Computed values

We ran r²SCAN on Be in No. 194 and found that its DOS within ~0.2 eV of EF is 0.064 states/eV per atom, its unscreened plasma energy averaged over polarisation directions is 5.998 eV, its ħω_p,ab is 6.395 eV, its c-axis unscreened plasma energy is 5.114 eV, its orientationally averaged ρλ figure of merit is 18.45 10⁻¹⁶ Ω m² and its basal-plane ρλ is 16.73 10⁻¹⁶ Ω m².